First-principles data

Rb4Zn6Ga4SnSb12 [I-43m], temperature: 600, bands: hse06, carriers: holes, doping: 19 / perturbation theory (r2SCAN) / ε_∞ (AMSET input): 13.9
RbK7Ta8O24 [Pm-3m] / r²SCAN / enthalpy of formation: -2.9 eV per atom
LiSc(CN2)2 [C2/m] / HSE06 / net magnetization: 0.0 μB/atom
FeCoNiCu [Pmmm] / r²SCAN / volume: 11 A^3/atom
CuZn2AlTe4 [I-42m] / r2SCAN+rVV10 / ρ: 5.51 g/cc / energy above the convex hull of competing phases: 0 meV/atom / E_coh: 3.12 eV per atom
demicheleite-(I) (bismuth sulfoiodide) [Pnma], temperature: 900, bands: hse06, carriers: electrons, doping: 19 / AMSET without the carriers' screening of phonons (r2SCAN's bands fitted to HSE06's, with spin-orbit coupling) / μ_n at 900 K from AMSET: 3 cm2/V·s / electron mobility μ_e at 900 K along the second-highest-mobility axis (AMSET): 1 cm2/V·s / POP share of the total electron scattering rate at 900 K (pure crystal): 96 % / 1/τ_POP (electrons, pure crystal, 900 K): 663.6 per ps / μ_e (n = 10¹⁹ cm⁻³, 900 K, AMSET): 3 cm2/V·s / electrical conductivity at an electron concentration of 10¹⁹ cm⁻³ and 900 K (AMSET): 4 S/cm
La4O5Te [P-3m1] / r²SCAN / volume: 19 A^3/atom
Li2BiSbS4 [P2/m] / r2SCAN+rVV10 / ρ: 4.75 g/cc / energy above the convex hull of competing phases: 24 meV/atom / E_coh: 3.40 eV per atom
ZnAl2SnAs4 [I-42m] / full matrix elements in PBEsol, on HSE06's bands / μ_e from full e–ph matrix elements: 1700 cm2/V·s
RaB6 [Pm-3m] / r²SCAN / volume: 12 A^3/atom
orthorhombic zinc germanium nitride [Pna2_1], (110) face / r²SCAN (remark: may be polar) / surface energy σ: 1.9 J/m^2
NaMg2Bi2 [C2/m] / LDA / ρ: 5.86 g/cc / energy above the convex hull of competing phases: 51 meV/atom / DOS at E_F: 0.13 per eV per atom
cadmium orthotellurate [R-3] / r²SCAN / r2SCAN high-frequency relative permittivity: 4.10
ytterbium(II) fluoride [Fm-3m] / r²SCAN / ρ: 8.22 g/cc / E_coh: 5.29 eV per atom / DOS at E_F: 0.447 per eV per atom; vs measured: density = 7.985 g/cm³ (cubic)
ScTiRuRh [F-43m], (211) face / r²SCAN / surface energy σ: 2.4 J/m^2
K7Ba5Cu7O12 [Amm2] / HSE06 / HSE06 BTE lattice thermal conductivity κ_L in the best-conducting direction at 300 K: 1.25 W/m-K